Simulation summary

## BaCaAl4O8 (Imm2)
r2SCAN results
mean Bader charge (Ba): 1.64 e
mean Bader charge (Ca): 1.64 e
mean Bader charge (Al): 2.56 e
mean Bader charge (O): -1.69 e

## Cu2Au3Al (Cmmm)
r2SCAN results
mean Bader charge (Cu): 0.34 e
mean Bader charge (Au): -0.89 e
mean Bader charge (Al): 1.99 e

## AgGaSnS4 (I-4)
r2SCAN+rVV10 results
mean Bader charge (Ag): 0.43 e
mean Bader charge (Ga): 1.31 e
mean Bader charge (Sn): 1.59 e
mean Bader charge (S): -0.83 e

## Ca5AgCl12 (C2/m)
r2SCAN+rVV10 results
mean Bader charge (Ag): 0.87 e
mean Bader charge (Ca): 1.59 e
mean Bader charge (Cl): -0.74 e